Computed values

orthorhombic GdIrB4 (Cmmm, no. 65) / r²SCAN / total magnetic moment per atom: 0.0 Bohr magnetons per atom
rhombohedral Li5AgO3 (R-3m, no. 166) / GGA-PBE / mean atomic volume: 10 Å³/atom
tetragonal CoPdP (P4/nmm, no. 129) / r²SCAN / calculated E_g: 0.0 eV
orthorhombic CaCo2O4 (Pmmn, no. 59) / r2SCAN+U / density ρ: 4.93 g/cm^3 / decomposition energy ΔE_d (compound minus competing phases): -37 meV/atom
monoclinic lanthanum sulfide iodide (P21/c, no. 14) / r2SCAN+rVV10 / mean atomic volume: 32 Å³/atom
LuRuO4 (C2/c) / r²SCAN / largest atom-resolved magnetic moment: 1.39 Bohr magnetons / net magnetization: 0.00 T / E(lowest non-FM order) − E(FM): -50 meV per magnetic atom
monoclinic Sr2LaRuO6 (P21, no. 4) / r²SCAN / largest atom-resolved magnetic moment: 1.58 Bohr magnetons / net magnetization: 0.00 T / E(lowest non-FM order) − E(FM): -10 meV per magnetic atom
hexagonal ErPdZn (P-62m, no. 189) / GGA-PBE / mean atomic volume: 19 Å³/atom